Simulation summary

Q: What does r2SCAN+rVV10 give for Cl5 Na1 Rb2 Zn1 (space group #36)?
A: The electron effective mass m* is 0.56 mₑ.

Q: What does r2SCAN+rVV10 give for Cd1 Li1 Te2 Tl1 (space group #12)?
A: The electron effective mass m* is 0.34 mₑ.

Q: What does DFT-r2SCAN give for EuZr(BO3)2 (space group R-3)?
A: The electron effective mass m* is 1.70 mₑ.

Q: What does DFT-r2SCAN give for O2 Pb2 Se1 Sr1 (space group #11)?
A: The electron effective mass m* is 0.55 mₑ.

Q: What does r2SCAN+U give for ZnFeF4 (space group Cmmm)?
A: The electron effective mass m* is 0.49 mₑ.

Q: What does DFT-r2SCAN give for Ba1 O5 Pt1 Y2 (space group #127)?
A: The electron effective mass m* is 2.30 mₑ.

Task: estimate the r2SCAN+U result for Sc2AlVO6 (space group R3).
Answer: electron effective mass m* 12.00 mₑ

Q: What does r2SCAN+rVV10 give for Ca1 Tb2 Te4 (space group #10)?
A: The electron effective mass m* is 0.36 mₑ.

Task: estimate the DFT-r2SCAN result for ZnRhF6 (space group R-3).
Answer: electron effective mass m* 13.00 mₑ

Task: estimate the r2SCAN+rVV10 result for C5H10N2O2 (space group #14).
Answer: electron effective mass m* 2.70 mₑ

Task: estimate the r2SCAN+rVV10 result for Ag1 Cd1 Rb1 Se2 (space group #67).
Answer: electron effective mass m* 0.27 mₑ

Q: What does DFT-r2SCAN give for Ba4 O6 Zr1 (space group #167)?
A: The electron effective mass m* is 5.70 mₑ.

Q: What does r2SCAN+rVV10 give for Ba1 Hf1 S1 Se2 (space group #123)?
A: The electron effective mass m* is 0.24 mₑ.

Q: What does r2SCAN+U give for Ce1 O6 Ra2 Re1 (space group #225)?
A: The electron effective mass m* is 5.90 mₑ.

Task: estimate the r2SCAN+U+rVV10 result for C5H6N2NiO6 (space group #2).
Answer: electron effective mass m* 3.40 mₑ

Task: estimate the DFT-r2SCAN result for tungstia (space group #113).
Answer: electron effective mass m* 0.40 mₑ
When WO3 (P21/c) is measured, the electron mass is 0.9 m_e (298 K, approximate value).

Q: What does r2SCAN+rVV10 give for Cl2 I4 In2 U1 (space group #12)?
A: The electron effective mass m* is 4.80 mₑ.

Task: estimate the DFT-r2SCAN result for FrK2F3 (space group P-3m1).
Answer: electron effective mass m* 0.42 mₑ

Task: estimate the r2SCAN+rVV10 result for Cl4 O1 Os1 Rb1 (space group #12).
Answer: electron effective mass m* 7.20 mₑ

Task: estimate the DFT-r2SCAN result for CaCoOS (space group P63mc).
Answer: electron effective mass m* 4.50 mₑ

Task: estimate the r2SCAN+rVV10 result for BSeS (space group P-1).
Answer: electron effective mass m* 2.40 mₑ

Task: estimate the r2SCAN+U result for Cr1 Cs1 O8 W2 (space group #164).
Answer: electron effective mass m* 3.20 mₑ

Q: What does r2SCAN+rVV10 give for C17H12O3S (space group #4)?
A: The electron effective mass m* is 4.00 mₑ.

Task: estimate the DFT-r2SCAN result for SrGe2F6 (space group C2/c).
Answer: electron effective mass m* 1.20 mₑ

Task: estimate the DFT-r2SCAN result for Cs1 O5 P1 Te1 (space group #2).
Answer: electron effective mass m* 2.00 mₑ

Task: estimate the DFT-r2SCAN result for RbNdMo2O8 (space group Pbcn).
Answer: electron effective mass m* 3.10 mₑ

Q: What does DFT-r2SCAN give for Ba2 Ge1 O2 S2 (space group #11)?
A: The electron effective mass m* is 0.63 mₑ.

Task: estimate the r2SCAN+U result for pyrochlore Gd2Mn2O7.
Answer: electron effective mass m* 0.88 mₑ

Q: What does r2SCAN+U give for Ca2ScUO6 (space group P21/c)?
A: The electron effective mass m* is 1.90 mₑ.

Task: estimate the r2SCAN+rVV10 result for C18H12N4O4 (space group #2).
Answer: electron effective mass m* 8.20 mₑ

Q: What does r2SCAN+U give for F19 Fe10 O1 (space group #38)?
A: The electron effective mass m* is 8.40 mₑ.

Task: estimate the r2SCAN+U result for Co2 Cs2 O6 Pa1 (space group #11).
Answer: electron effective mass m* 11.00 mₑ